Calculated properties

ordered Hf₀.₂₅Zr₁.₇₅N (space group P3m1, no. 156) by r²SCAN+SOC (remark: doubtful: it includes the strain energy of another functional's geometry) → mixing energy relative to Hf₂N and Zr₂N in the P3̄m1 structure -0.057 meV/atom